Within HSE06 with spin-orbit coupling, tetragonal Cu2MgTiTe4 in P-42m, no. 111 is found to have a calculated E_g of 1.29 eV.

Within r²SCAN, monoclinic TlMgB5O10 in P21/c, no. 14 is found to have a net magnetization of 0.00 μ_B/atom.